First-principles data

compound & system & functional & remark & result \\
\hline
Mo interstitial in a-Ta$_{50}$C$_{25}$N$_{25}$ & relaxed from the largest voids, site-averaged & PBEsol on r2SCAN geometries & the same calculation in r2SCAN missed its lab check; a learned potential made the glass; an estimate, as the glass settled further at some sites; the glass settled further at some sites; single hops understate the barrier to diffusion & transition-state solution energy for the easiest hop, relative to bulk molybdenum 2.25 eV \\
an extra Rh atom in amorphous Ta36Si14N50 & relaxed from the largest voids, mean over sites & RPBE on r2SCAN geometries & the same calculation in r2SCAN missed its lab check; a learned potential made the glass; the glass settled further at some sites; an estimate, as the glass settled further at some sites; single hops understate the barrier to diffusion & transition-state solution energy for the easiest hop, relative to bulk rhodium 1.39 eV \\
Au interstitial in a-Cu$_{50}$Zr$_{50}$ & relaxed from the largest voids, site-averaged & RPBE on r2SCAN geometries & not checked against measurements; a learned potential made the glass; other atoms move most in some hops & transition-state solution energy for the easiest hop, relative to bulk gold 0.21 eV \\